Task: estimate the r²SCAN result for TiNbO4 (100) (space group I-4m2) (t_film = 7.8 Å).
Answer: electron work function 3.66 eV